Computed values

Q: What does ωB97M-V/C-PCM//B3LYP-D4 with no outer waters give for [Mg(H2O)6]²⁺ + C6H4O2²⁻ = [Mg(C6H4O2)(H2O)4] + 2 H2O (aqueous) (ligand, in any protonation state: catecholate) (remark: the same calculation in ωB97M-V/SMD missed its lab check)?
A: The decadic logarithm of the complexation constant at 25 °C is 28.9.

Q: What does HSE06 + Boltzmann transport with a constant relaxation time give for Zr2Be17 (R-3m) (relaxed using the r2SCAN functional) (remark: the same calculation in r2SCAN missed its lab check on Hall coefficients for a constant mean free path)?
A: The ordinary Hall effect (OHE) coefficient in a weak a-axis magnetic field at 295 K (negative for electrons) is 2.56 ×10⁻¹⁰ m³/C, the low-field ordinary Hall coefficient RH at 295 K for B ∥ c is 1.22 ×10⁻¹⁰ m³/C and the direction-averaged ordinary low-field Hall coefficient RH at 295 K (negative for electrons) is 2.11 ×10⁻¹⁰ m³/C.

Task: estimate the r2SCAN meta-GGA result for the H_i–S_Si complex in Si (overall spin moment 0 μB when the defect charge is +1, 1 μB when it is 0) (remark: depends on the cell's size; from an extrapolated curve; such barriers missed their lab check, and real ones can be far lower).
Answer: classical barrier for electron capture at charge state +1 (configuration-coordinate diagram) 0.00 eV

Q: What does r2SCAN+rVV10 give for polar orthorhombic (space group No. 29) ZrO2 co-substituted with Gd (12.5% of cation sites) and Si (6.25% of cation sites) plus compensating O-site vacancies (3.12% of O sites) (zero external stress, random alloy modelled by one Zr26Gd4Si2O62 SQS) (remark: not checked against measurements; the polar phase is strongly distorted)?
A: The polycrystalline bulk modulus in the Hill approximation is 185 GPa and the shear modulus G (VRH) is 79 GPa.

Task: estimate the r2SCAN meta-GGA result for polar orthorhombic (Pca21) ZrO2 with Mg on 9.38% of the cation sites and compensating vacancies on 4.69% of the O sites (stress-free, one quasi-random Zr29Mg3O61 cell, uniform polarization reversal through the tetragonal structure) (remark: not checked against measurements; a more distorted form of the stress-free polar phase is lower).
Answer: total energy change on polarization reversal with the dopant configuration frozen 13.4 meV per formula unit and ferroelectric polarization Ps along c, half of the total reversal 2P_s 39.2 μC/cm2

Task: estimate the HSE06 hybrid DFT result for a stack of monoclinic ZrO2(010) between TiN(001) electrodes with 5.5 more O per nm² (IF1) (remark: one small model of the interface; this method failed its lab check).
Answer: metal–dielectric conduction band offset (CBO) relative to EF 1.68 eV

Task: estimate the r2SCAN+rVV10 result for an inhibitor layer of benzotriazole (bound by benzotriazole + OH* → C6H4N3* + H2O) on OH-terminated amorphous HfO2 (6.7 OH nm⁻²) (simulation cell cross-section 1.19 nm²) (remark: this method missed its lab check on layers' densities and losses; one patch of a glass that a learned potential made).
Answer: saturation coverage, until sites run out or further molecules gain over 0.5 eV less than the first 4.2 molecules per nm²

Task: estimate the RPBE result for S_Sc substitutional defect at the coincidence-site interface of Al3Sc(111) and TiN(111), the latter Ti-terminated (one solute per 0.87 nm² of interface, lattice-matched at 1:4 surface cells with a 0° twist, mismatch strain of -3.4% and -3.4% taken up by TiN) (remark: the same calculation in r2SCAN missed its lab check; an idealized interface, with no sites tried inside the TiN; the conductor would break within itself first).
Answer: Rice-Wang strengthening energy per solute atom (positive = strengthening, negative = embrittling), solute remaining on the TiN surface -1.32 eV

Q: What does r2SCAN meta-GGA give for an O atom (bonded to 2 In and 1 Ga; 3.18 Å from the defect) at an O vacancy holding one H (charge -1; as H on metal; the missing O was bonded to 1 In, 1 Ga and 1 Zn; nearest metals In at 2.2 Å, In at 2.6 Å, Ga at 3.3 Å, Zn at 3.6 Å and Ga at 3.8 Å) in amorphous multicomponent oxide with In, Ga and Zn cations in a mole ratio of 2:1:1 (remark: such values missed their lab check; a learned potential made the glass; it may ionize in a larger cell; metals trap two of the electrons, and in HSE06 such forms are almost never as stable as charge +1; includes a lasting rearrangement of the glass)?
A: The C_Q (e²qQ/h) of ¹⁷O is 4.59 MHz and the asymmetry parameter of the nuclear quadrupole interaction is 0.60.

Task: estimate the ωB97M-V without VV10//ωB97X-D3(BJ) result for gaseous YBr2(NH2) (name: amidodibromoyttrium) (remark: not checked against measurements).
Answer: static isotropic electronic polarizability α_iso 13.7 Å^3

Task: estimate the r2SCAN+rVV10 result for one Ar atom in phosphosilicate glass (PSG) with P:Si = 1:8 (Si32P4O74 model) (at the migration bottleneck of one glass model, inside a ring with 9 Si, 1 P and 10 O members, centred 2.23 Å from the nearest atom before gas insertion, tightest contact 2.70 Å from guest Ar to host O) (remark: not checked against measurements; the glass is a bond-switching model).
Answer: percolation barrier for permeation through the glass, measured from the free gas 1.03 eV, migration barrier from the lowest-energy site to the highest saddle point on the most favorable path through the glass 1.14 eV and zero-point energy correction to the permeation barrier 0.02 eV

Q: What does r2SCAN meta-GGA give for a free-standing (111) slab, 0.69 nm thick, of Al (Fm-3m) (thickness: 3 atomic layers, adsorbate: H (ordered, top side only), coverage: 7.3 atoms/nm²) (remark: the adsorbed layer is unstable against desorbing as molecules)?
A: The z(H) − z(highest film atom) is 0.92 Å and the d_min(H_ads–Al) is 1.90 Å.